formula; space group; method; remark; energy of mixing ΔE_mix (reference states: AsS and AsO, both in space group C2/m) [meV atom⁻¹]
As4SO3; P1; r²SCAN+D3(BJ); doubtful: the cell and its end members may not have kept one structure; 33.02
triclinic As4S3O; P1, no. 1; HSE06+D3(BJ); doubtful: the cell and its end members may not have kept one structure; 17.85